orthorhombic SiSn [Amm2]
functional: GFN1-xTB (tight binding)
remark: without LO-TO splitting
maximum zone-center phonon frequency (no LO-TO splitting): 447 cm⁻¹

tetragonal ZrGeTe [P4/nmm]
functional: HSE06
remark: without LO-TO splitting
maximum zone-center phonon frequency (no LO-TO splitting): 245 cm⁻¹

tetragonal Ag<sub>3</sub>GeS<sub>4</sub> [I-42m]
functional: MACE-MPA-0 (machine-learned potential)
remark: without LO-TO splitting
maximum zone-center phonon frequency (no LO-TO splitting): 311 cm⁻¹

K3RbBeAs2 [R3m]
functional: r²SCAN
remark: without LO-TO splitting
maximum zone-center phonon frequency (no LO-TO splitting): 786 cm⁻¹